Within DFT (PBEsol), interstitial F at the Σ3 (112)[1-10] symmetric tilt grain boundary in RuAl with the CsCl structure (areal solute density 1/0.87 nm⁻²) (remark: not checked against measurements) is found to have a ground-state-site segregation energy from an interstitial site in bulk RuAl (negative if energetically favourable) of -1.31 eV.